Simulation summary

At the PBEsol+DMFT level, MnFe2Ge3 [#65] shows a largest paramagnetic-state d-shell local moment at long times of 2.274 Bohr magnetons and a maximum instantaneous local moment of a d shell of 2.766 Bohr magnetons.
At the PBEsol+DMFT level, BaLaRh2Ge2 [#99] shows a largest paramagnetic-state d-shell local moment at long times of 0.040 Bohr magnetons, a maximum instantaneous local moment of a d shell of 1.195 Bohr magnetons and a quasiparticle mass enhancement of 1.030.
According to PBEsol+DMFT, TiAg [P-3m1] (2 + 2 superlattice) has a largest paramagnetic-state d-shell local moment at long times of 0.156 Bohr magnetons, a maximum instantaneous local moment of a d shell of 1.684 Bohr magnetons and a quasiparticle mass enhancement of 1.173.
At the PBEsol+DMFT level, Ni6CoSb [#187] shows a largest paramagnetic-state d-shell local moment at long times of 1.414 Bohr magnetons, a maximum instantaneous local moment of a d shell of 1.805 Bohr magnetons and a quasiparticle mass enhancement of 2.557.
According to PBEsol+DMFT, cobalt(III) bromide [#12] has a largest paramagnetic-state d-shell local moment at long times of 0.025 Bohr magnetons and a maximum instantaneous local moment of a d shell of 1.228 Bohr magnetons.
According to PBEsol+DMFT, SrTi2Pt2 [I4/mmm] (on the lattice of SrZr2Pt2) has a largest paramagnetic-state d-shell local moment at long times of 0.203 Bohr magnetons, a maximum instantaneous local moment of a d shell of 1.667 Bohr magnetons and a quasiparticle mass enhancement of 1.196.
At the PBEsol+DMFT level, BaTiNiAs2 [I-4m2] shows a largest paramagnetic-state d-shell local moment at long times of 0.066 Bohr magnetons and a maximum instantaneous local moment of a d shell of 1.609 Bohr magnetons.
At the PBEsol+DMFT level, molybdenum dinitride [#187] shows a largest paramagnetic-state d-shell local moment at long times of 0.031 Bohr magnetons and a maximum instantaneous local moment of a d shell of 1.664 Bohr magnetons.
According to PBEsol+DMFT, CrFePt2 [#119] has a largest paramagnetic-state d-shell local moment at long times of 3.453 Bohr magnetons and a maximum instantaneous local moment of a d shell of 3.724 Bohr magnetons.
According to PBEsol+DMFT, AgNi4Sn [#216] has a largest paramagnetic-state d-shell local moment at long times of 0.181 Bohr magnetons, a maximum instantaneous local moment of a d shell of 1.001 Bohr magnetons and a quasiparticle mass enhancement of 1.778.
At the PBEsol+DMFT level, Ti4Mo [#87] shows a largest paramagnetic-state d-shell local moment at long times of 0.205 Bohr magnetons, a maximum instantaneous local moment of a d shell of 1.720 Bohr magnetons and a quasiparticle mass enhancement of 1.198.
According to PBEsol+DMFT, TiMoVCrC2 [#99] has a largest paramagnetic-state d-shell local moment at long times of 0.184 Bohr magnetons, a maximum instantaneous local moment of a d shell of 1.921 Bohr magnetons and a quasiparticle mass enhancement of 1.186.
At the PBEsol+DMFT level, MnGaSi [#139] (-2% isotropic strain within the (001) plane) shows a largest paramagnetic-state d-shell local moment at long times of 0.287 Bohr magnetons, a maximum instantaneous local moment of a d shell of 1.805 Bohr magnetons and a quasiparticle mass enhancement of 1.295.
According to PBEsol+DMFT, alpha-Sr2VO4 (+0.8% isotropic strain within the (100) plane) has a largest paramagnetic-state d-shell local moment at long times of 0.691 Bohr magnetons, a maximum instantaneous local moment of a d shell of 1.576 Bohr magnetons and a quasiparticle mass enhancement of 2.144.
According to PBEsol+DMFT, Sc2NiP [#38] has a largest paramagnetic-state d-shell local moment at long times of 0.040 Bohr magnetons, a maximum instantaneous local moment of a d shell of 1.018 Bohr magnetons and a quasiparticle mass enhancement of 1.060.
According to PBEsol+DMFT, MnS2 [Pa-3] has a largest paramagnetic-state d-shell local moment at long times of 1.371 Bohr magnetons, a maximum instantaneous local moment of a d shell of 2.077 Bohr magnetons and a quasiparticle mass enhancement of 3.734.
At the PBEsol+DMFT level, ZrNi2As2 [#139] shows a largest paramagnetic-state d-shell local moment at long times of 0.040 Bohr magnetons, a maximum instantaneous local moment of a d shell of 0.965 Bohr magnetons and a quasiparticle mass enhancement of 1.156.
According to PBEsol+DMFT, Fe2PbO4 spinel (remark: not the ground state) has a largest paramagnetic-state d-shell local moment at long times of 4.765 Bohr magnetons and a maximum instantaneous local moment of a d shell of 4.787 Bohr magnetons.
According to PBEsol+DMFT, L12 CrPd3 [#221] (+6.75% shear, axes [110] and [001]) (remark: not the ground state) has a largest paramagnetic-state d-shell local moment at long times of 4.285 Bohr magnetons and a maximum instantaneous local moment of a d shell of 4.380 Bohr magnetons.
At the PBEsol+DMFT level, Ti2TaNbC4 [Pmmm] shows a largest paramagnetic-state d-shell local moment at long times of 0.070 Bohr magnetons, a maximum instantaneous local moment of a d shell of 1.648 Bohr magnetons and a quasiparticle mass enhancement of 1.054.
According to PBEsol+DMFT, ordered CoS0.5Te0.5 [#115] has a largest paramagnetic-state d-shell local moment at long times of 0.230 Bohr magnetons, a maximum instantaneous local moment of a d shell of 1.440 Bohr magnetons and a quasiparticle mass enhancement of 1.491.
According to PBEsol+DMFT, Pb2BiNbO6 [#123] has a largest paramagnetic-state d-shell local moment at long times of 0.183 Bohr magnetons, a maximum instantaneous local moment of a d shell of 1.421 Bohr magnetons and a quasiparticle mass enhancement of 1.126.
According to PBEsol+DMFT, MnCo2Zn4 [#166] has a largest paramagnetic-state d-shell local moment at long times of 3.320 Bohr magnetons and a maximum instantaneous local moment of a d shell of 3.497 Bohr magnetons.
According to PBEsol+DMFT, CoIn2 [#140] has a largest paramagnetic-state d-shell local moment at long times of 0.230 Bohr magnetons, a maximum instantaneous local moment of a d shell of 1.401 Bohr magnetons and a quasiparticle mass enhancement of 1.399.
According to PBEsol+DMFT, Ni3In2Bi [#191] has a largest paramagnetic-state d-shell local moment at long times of 0.073 Bohr magnetons, a maximum instantaneous local moment of a d shell of 0.965 Bohr magnetons and a quasiparticle mass enhancement of 1.284.
At the PBEsol+DMFT level, PdAuCuIn [#2] shows a largest paramagnetic-state d-shell local moment at long times of 0.015 Bohr magnetons, a maximum instantaneous local moment of a d shell of 0.650 Bohr magnetons and a quasiparticle mass enhancement of 1.008.
According to PBEsol+DMFT, CoAuCu [#156] (+1% isotropic strain within the (11-20) plane) has a largest paramagnetic-state d-shell local moment at long times of 1.548 Bohr magnetons, a maximum instantaneous local moment of a d shell of 1.841 Bohr magnetons and a quasiparticle mass enhancement of 6.053.
At the PBEsol+DMFT level, TiF2Cl2 [#13] (at a pressure of 4.5 GPa) shows a largest paramagnetic-state d-shell local moment at long times of 0.000 Bohr magnetons and a maximum instantaneous local moment of a d shell of 1.185 Bohr magnetons.
At the PBEsol+DMFT level, ordered Zr0.25Ti0.75TaSi [#107] shows a largest paramagnetic-state d-shell local moment at long times of 0.127 Bohr magnetons, a maximum instantaneous local moment of a d shell of 1.637 Bohr magnetons and a quasiparticle mass enhancement of 1.090.
According to PBEsol+DMFT, B20 manganese monosilicide (+2.25% isotropic strain within the (001) plane) has a largest paramagnetic-state d-shell local moment at long times of 0.898 Bohr magnetons, a maximum instantaneous local moment of a d shell of 2.092 Bohr magnetons and a quasiparticle mass enhancement of 2.121.
At the PBEsol+DMFT level, NiAs-type NbS [P63/mmc] shows a largest paramagnetic-state d-shell local moment at long times of 0.123 Bohr magnetons, a maximum instantaneous local moment of a d shell of 1.693 Bohr magnetons and a quasiparticle mass enhancement of 1.124.
According to PBEsol+DMFT, WCoPt [#44] (uniaxial [010] strain of -2%) has a largest paramagnetic-state d-shell local moment at long times of 0.282 Bohr magnetons, a maximum instantaneous local moment of a d shell of 1.483 Bohr magnetons and a quasiparticle mass enhancement of 1.362.